First-principles data

a rutile TiO$_2$ supercell (8 formula units) containing 1 oxygen vacancy and 2 Al substituting for Ti (single SQS, zero stress, space group Cm) was studied in r2SCAN+rVV10 (remark: not checked against measurements), where its mean Ti–X distance (X = bonded atom) equals 1.921 Å, its min. Ti bond length equals 1.741 Å, its effective co-ordination number of titanium equals 5.3, its largest deviation of Ti from its ideal lattice site equals 0.33 Å, its mean Al–X distance (X = bonded atom) equals 1.886 Å and its min. Al bond length equals 1.807 Å. Within r2SCAN + Landauer transport, C solute at the 52.2° asymmetric (3 $\bar{4}$ 0)/(2 $\bar{1}$1 10) boundary, Σ75, in FCC Cu (lowest-energy decoration found, 8.34 solute atoms per nm²) (remark: this method missed its lab check on pure metals' clean boundaries; the solute changed the boundary's structure; a lower structure may exist) is found to have an excess specific resistance relative to the clean boundary of 0.38 fΩ m², an area-normalized resistance of 0.576 fΩ m², a ⟨R⟩, average electron reflection probability of 40.2 % and an area-normalised Landauer conductance, G/A of 0.6981 ×10¹⁵ S/m². rock salt ZnO with Mg on 50% of the cation sites (stress-free, one quasi-random Zn24Mg24O48 cell) was studied in LDA (remark: the same calculation in r2SCAN+rVV10 missed its lab check), where its relative energy with respect to the wurtzite phase equals -33.4 meV per formula unit. The reaction Hf(tfac)* + Htfac(g) → Hf(tfac)2* + H* (on O) (tfac = trifluoroacetylacetonate) at a top Hf atom (originally bonded to 5 O) on a-HfO$_2$ surface, no adsorbates (surface area of 1.19 nm² per cell) was studied in RPBE//r2SCAN+rVV10 (remark: not checked against measurements; a state may be metastable; crowded by its periodic images; one patch of a glass that a learned potential made), where its ΔE$_{uptake}$ of the ligand equals 0.59 eV. The reaction CCTBA → C12H9Co2O6* + H* (by C-H scission; CCTBA = dicobalt hexacarbonyl tert-butylacetylene) on Ru (0001), bare (A = 1.01 nm² per cell) was studied in optB88-vdW//r2SCAN+rVV10 (remark: r2SCAN+rVV10 missed its lab check on barriers; the adsorbed molecule has a nearly broken bond), where its surface reaction barrier starting from the adsorbed state equals 0.24 eV. Within HSE06 on r2SCAN geometries, a Ga atom (bonded to 5 O; 3.56 Å from the defect) at an O vacancy (charge +2; the missing O was bonded to 1 In, 1 Ga and 2 Zn; nearest metals Ga at 2.0 Å, Zn at 2.1 Å, Zn at 2.2 Å, In at 2.4 Å and Ga at 3.5 Å) in InGaZnO$_4$ with an amorphous structure (remark: such values missed their lab check; a learned potential made the glass) is found to have a ⁷¹Ga QCC (C_Q) of -18.1 MHz. a shorted capacitor of polar (Pca21) Hf0.5Zr0.5O2 (111) between Ru(0001) electrodes (6 cation planes thick, ordered alloy, hcp Ru strained to fit the film, abrupt single-domain model, polarization counted from cubic fluorite, with Y in place of all the outermost cations and 1/2 O removed for each outermost cation at its top interface, polarized away from the top interface) was studied in r2SCAN+rVV10 (remark: not checked against measurements), where its change in electron barrier height at the top interface relative to the stoichiometric interface equals 0.72 eV. Within rev-vdW-DF2//r2SCAN+rVV10, CO$_2$ adsorbed on hydroxylated wurtzite ZnO(10$\bar{1}$0), with 3.0 terminal OH, 3.0 bridging OH and 3.0 H$_2$O per nm² (coverage 0.75 per nm², reacted: CHO3 (with OH from the surface, on Zn)) (remark: not checked against measurements; other products may be lower) is found to have a reactive adsorption energy relative to the gas-phase molecule (negative = exothermic) of -0.42 eV.